DFT results

As measured, KTaO3 (cubic perovskite, Pm-3m) has a density of 7.022 g/cm³ (calculated from crystal structure). HSE06 hybrid DFT gives potassium metatantalate in Cmmm a lattice parameter along the a axis of 5.857 angstrom, a unit-cell edge length b of 11.62 angstrom, a cell parameter along the c axis of 3.939 angstrom, a volumetric mass density of 6.642 g/cc and a mean NN distance of 2.131 angstrom. r2SCAN meta-GGA predicts that BaPbHgO2Br2 in Cm has a lattice parameter along the a axis of 12.02 angstrom, a unit-cell edge length b of 4.154 angstrom, a cell parameter along the c axis of 8.375 angstrom, a volumetric mass density of 6.918 g/cc, a mean NN distance of 2.509 angstrom and an interaxial angle β in the conventional cell of 122.2 degrees. HSE06 hybrid DFT gives Na₂PbSe₂ in P-3m1 a lattice parameter along the a axis of 4.619 angstrom, a cell parameter along the c axis of 7.406 angstrom, a volumetric mass density of 4.990 g/cc and a mean NN distance of 2.908 angstrom. r2SCAN meta-GGA predicts that Mg₂Cd₂STe₃ in Cm (under biaxial strain of -3.6% in the (001) plane) has a lattice parameter along the a axis of 14.32 angstrom, a unit-cell edge length b of 4.306 angstrom, a cell parameter along the c axis of 8.009 angstrom, a volumetric mass density of 4.672 g/cc, a mean NN distance of 2.636 angstrom and a shortest bond length from S to its first coordination sphere of 2.504 angstrom. r2SCAN meta-GGA gives Cr₃Co₄Zn in R-3m a lattice parameter along the a axis of 3.987 angstrom, a cell parameter along the c axis of 19.65 angstrom, a volumetric mass density of 8.414 g/cc and a mean NN distance of 2.416 angstrom. Experiment gives AgAlSe2 (chalcopyrite, I-42d) a density of 5.07 g/cm³ (X-ray). r2SCAN meta-GGA predicts that silver aluminium diselenide in P4₂/m has a lattice parameter along the a axis of 6.257 angstrom, a cell parameter along the c axis of 6.117 angstrom, a volumetric mass density of 4.061 g/cc and a mean NN distance of 2.436 angstrom. r2SCAN meta-GGA predicts that AgCuAl2Te4 in I-42m has a lattice parameter along the a axis of 6.095 angstrom, a cell parameter along the c axis of 12.48 angstrom, a volumetric mass density of 5.273 g/cc, a mean NN distance of 2.618 angstrom and an average distance d_avg from Al to the 4 nearest atoms of 2.657 angstrom. As measured, Sr2CuO4 (I4/mmm) at ambient pressure has a = 3.795, c = 12.507 Å (oxygen content 4-δ). r2SCAN meta-GGA gives Sr₂CuO₄ in I4/mmm (at 4 GPa) a lattice parameter along the a axis of 3.810 angstrom, a cell parameter along the c axis of 12.13 angstrom, a volumetric mass density of 5.709 g/cc, a mean NN distance of 2.059 angstrom, a shortest bond length from O to its first coordination sphere of 1.902 angstrom and a maximum distance from O to its first-shell neighbors of 1.905 angstrom. r2SCAN meta-GGA gives Mg₃ZnO₄ in Cmmm a lattice parameter along the a axis of 5.959 angstrom, a unit-cell edge length b of 8.430 angstrom, a cell parameter along the c axis of 2.985 angstrom, a volumetric mass density of 4.481 g/cc, a mean NN distance of 2.096 angstrom and a shortest bond length from O to its first coordination sphere of 2.083 angstrom. HSE06 hybrid DFT predicts that BeCd₂ZnTe₄ in R3m (under biaxial strain of +2% in the (0001) plane) has a lattice parameter along the a axis of 4.479 angstrom, a cell parameter along the c axis of 43.11 angstrom, a volumetric mass density of 5.385 g/cc, a mean NN distance of 2.640 angstrom, a shortest bond length from Be to its first coordination sphere of 2.417 angstrom and a maximum distance from Be to its first-shell neighbors of 2.672 angstrom. r2SCAN meta-GGA gives MgPb₂SSe₂ in P-3m1 a lattice parameter along the a axis of 4.142 angstrom, a cell parameter along the c axis of 10.31 angstrom, a volumetric mass density of 6.814 g/cc and a mean NN distance of 2.884 angstrom. Measurements on Fe0.2Ni0.8 (alloy, fcc, Fm-3m) find a density of 8.65 g/cm³ (298 K). r2SCAN meta-GGA predicts that FeNi₄ in Immm has a lattice parameter along the a axis of 2.477 angstrom, a unit-cell edge length b of 3.501 angstrom, a cell parameter along the c axis of 12.43 angstrom, a volumetric mass density of 8.954 g/cc and a mean NN distance of 2.456 angstrom.